First-principles data

trigonal intermetallic Os2PtBe (P3m1), nonmagnetic calculation; r²SCAN; heat of formation -0.1 eV atom⁻¹
Si3AsP2Cl3 (P31m); r²SCAN+rVV10; heat of formation -0.7 eV atom⁻¹
monoclinic beryllium platinum selenide (Be2PtSe3) (Cc); r²SCAN; heat of formation -0.5 eV atom⁻¹
monoclinic beryllium aluminum fluoride (BeAlF5) (Cc); r²SCAN+rVV10; heat of formation -3.7 eV atom⁻¹